| formula | space group | system | method | result |
|---|---|---|---|---|
| polar orthorhombic HfO2 | Pca2_1, #29 | nitrogen incorporated on the oxygen sublattice adjacent to yttrium incorporated on the hafnium sublattice (NO–YHf), charge +1, at a 3-fold site of O, C1 symmetry | HSE06 at r2SCAN's lattice | N–O bond length at the defect 1.355 Å |
| ordered Hf0.5Zr0.5O2 | Pc, #7 | nitrogen incorporated on the oxygen sublattice (NO), polar orthorhombic phase, Hf and Zr in alternate (001) planes, charge +2, at a 3-fold site of O, C1 symmetry | PBEsol at r2SCAN's lattice | N–O bond length at the defect 1.388 Å |
| theta-Al2O3 | C2/m | N on O's site next to a vacancy of Al, charge 0, at a 3-fold site of O, Cs symmetry | DFT-r2SCAN | N–O bond length at the defect 1.280 Å; net spin magnetic moment 2 μ_B |
| cubic In2O3 | - | aluminum incorporated on the indium sublattice adjacent to nitrogen incorporated on the oxygen sublattice (AlIn–NO), charge +2, C1 symmetry | PBEsol at r2SCAN's lattice | N–O bond length at the defect 1.362 Å; mean Al–O distance (defect Al to 2 O neighbours) 1.868 Å |